Calculations on a surface O atom (bonded to H and 2 Al, and to Hf of the adsorbate; donating an H bond to O; 1.4 Å below the adsorbate-free surface's top heavy atom) beside intact adsorbed HfF4 on amorphous Al2O3 with 7.2 OH per nm² (coverage 0.90 per nm²) with r2SCAN+rVV10 (remark: one small patch, and a learned potential made the glass; the surface is metastable, as it has a lower form; a bond of the surface opens) yield an O-H bond distance of 1.00 Å, a min. O-Al bond distance of 1.84 Å, a maximum bond distance r_max(O–Al) of 1.93 Å, a surface–adsorbate O–Hf bond length of 2.35 Å and a H-bond distance between its own H and the accepting O atom of 1.73 Å.
With r2SCAN+rVV10, we obtain for an O atom (in C6H18N3O3Sn; bonded to H and O; donating an H bond to O) of the adsorbed product of the step O-Sn(NMe2)3* + O3 → O-Sn(NMe2)2(NMeCH2-OOOH)* (earlier: Sn(NMe2)4 binds at O-H and loses NMe2 as HNMe2) on α-cristobalite SiO2 (101) with silanol number α_OH = 4.9 nm⁻² (single silanols) (coverage 0.61 × 10¹⁴ cm⁻²) (remark: the product may have lower forms) an O-H bond distance of 0.99 Å, an O-O bond distance of 1.42 Å, a H-bond distance between its own H and the accepting O atom of 1.75 Å and a vertical offset Δz from the highest non-H atom of the pre-adsorption surface of 1.8 Å.
With r2SCAN+rVV10, we obtain for an O atom (bonded to H and C, and to Hf of the surface; donating an H bond to O) of intact adsorbed BuOH on hydroxylated monoclinic HfO2 (-111) facet with 2.3 terminal OH and 2.3 μ-OH groups per nm² (coverage 0.76 × 10¹⁴ cm⁻²) an O-H bond distance of 1.00 Å, an O-C bond distance of 1.43 Å, a d(O–Hf_surf) of 2.26 Å, a H-bond distance between its own H and the accepting O atom of 1.65 Å and a vertical offset Δz from the highest non-H atom of the pre-adsorption surface of 0.4 Å.
With r2SCAN+rVV10, we obtain for an O atom (in C2H6GaO; bonded to H and Ga, and to Ga of the surface) of the adsorbed product of the step O-GaEt2* + H2O → O-GaEt(OH)* + C2H6 (earlier: GaEt3 binds at O-H and loses Et as C2H6) on amorphous InGaZnO4 with 6.9 OH groups/nm² (coverage 0.86 × 10¹⁴ cm⁻²) (remark: one small patch, and a learned potential made the glass; the surface is metastable, as it has a lower form; the product may have lower forms) an O-H bond distance of 0.96 Å, an O-Ga bond distance of 1.98 Å, a d(O–Ga_surf) of 1.91 Å and a vertical offset Δz from the highest non-H atom of the pre-adsorption surface of 0.6 Å.
With r2SCAN+rVV10, we obtain for an O atom (bonded to H and C, and to Si of the surface) of intact adsorbed MeOH on pristine NiSi(010) in the Pnma setting with b as the smallest lattice parameter (coverage 0.89 × 10¹⁴ cm⁻²) (remark: the thin slab distorts; the surface is metastable, as it has a lower form) an O-H bond distance of 1.01 Å, an O-C bond distance of 1.46 Å, a d(O–Si_surf) of 1.86 Å and a vertical offset Δz from the highest non-H atom of the pre-adsorption surface of 1.6 Å.
With r2SCAN+rVV10, we obtain for an O atom (bonded to H and C, and to Zr of the surface; donating an H bond to O) of intact adsorbed iPrOH on bare monoclinic ZrO2(-111) (coverage 0.75 per nm²) an O-H bond distance of 1.03 Å, an O-C bond distance of 1.44 Å, a d(O–Zr_surf) of 2.25 Å, a H-bond distance between its own H and the accepting O atom of 1.53 Å and a vertical offset Δz from the highest non-H atom of the pre-adsorption surface of 0.7 Å.
With r2SCAN+rVV10, we obtain for an O atom (in OH; bonded to H, and to 3 Ru of the surface) of reacted atomic O (turned into OH (with H from the slab, on Ru)) on ruthenium (0001) bearing a complete H adlayer in the fcc positions (coverage 0.99 × 10¹⁴ cm⁻²) (remark: other products may be lower) an O-H bond distance of 0.96 Å, a d(O–Ru_surf) of 2.15 Å and a vertical offset Δz from the highest non-H atom of the pre-adsorption surface of 1.5 Å.
Calculations on an O atom (bonded to H and C; donating an H bond to N) of intact adsorbed EtCOOH on bare TiN(100) surface (coverage 0.86 × 10¹⁴ cm⁻²) with r2SCAN+rVV10 (remark: at best metastable, as a reacted form is lower) yield an O-H bond distance of 1.05 Å, an O-C bond distance of 1.31 Å, a H-bond distance between its own H and the accepting N atom of 1.57 Å and a vertical offset Δz from the highest non-H atom of the pre-adsorption surface of 2.6 Å.